Simulation summary

PBEsol gives anatase TiO₂ in #141 a lowest zone-centre optic mode frequency (negative when imaginary) of 140.5 1/cm.
r2SCAN predicts that orthorhombic WMoPtSi₃ in #38 (on the lattice of WMoGeSi3) has an average nearest-neighbor distance of 2.582 Å and an average Pt-site bond length (10 nearest neighbors) of 2.649 Å.